DFT results

AgIr<sub>2</sub>Mg<sub>6</sub> (10-10) [P-3m1], film thickness 7.9 Å; TASK; work function φ: 3.50 eV
IrCoGe4 [P4/mmm], (101) surface, 6.6 Å film; BLYP; work function φ: 4.24 eV
Sc<sub>5</sub>GeTe<sub>4</sub> (100) [I4/m], film thickness 13.7 Å; r2SCAN+D3(BJ)-ATM+SOC; work function φ: 3.19 eV
C40 TaSi<sub>2</sub> (11-20), film thickness 3.2 Å; r2SCAN+SOC; work function φ: 4.49 eV [observed: TaSi2 (P6222): work function = 4.71 eV (298 K)]
In<sub>2</sub>AuPd<sub>8</sub> (001) [Immm], film thickness 18.0 Å; DFT (r2SCAN); work function φ: 4.74 eV
AlRh<sub>2</sub>Mn (110) [Fm-3m], film thickness 4.2 Å; DFT (PBEsol); work function φ: 4.81 eV
VB3 [C2/m], (001) surface, 16.5 Å film; DFT (r2SCAN); work function φ: 4.38 eV
Cu<sub>2</sub>YLaSi<sub>2</sub> (11-20) [P-3m1], film thickness 8.3 Å; hybrid DFT (HSE06) (remark: doubtful: the cells may differ in a second way, such as a distortion that only some of them made, so their differences needn't come from the stated change); work function φ: 3.45 eV
Ir (0001) [R-3m], film thickness 13.3 Å; r2SCAN+SOC; work function φ: 5.50 eV [observed: Ir (fcc, Fm-3m): work function = 5.27 eV (298 K)]
AuIn [Cmcm], (001) surface, 12.8 Å film; DFT (r2SCAN); work function φ: 4.39 eV
CuAu<sub>4</sub> (001) [I4/mmm], film thickness 9.7 Å; rev-vdW-DF2; work function φ: 5.41 eV
MnSrSi (100) [P4/nmm], film thickness 3.9 Å; hybrid DFT (HSE06) (remark: doubtful); work function φ: 3.36 eV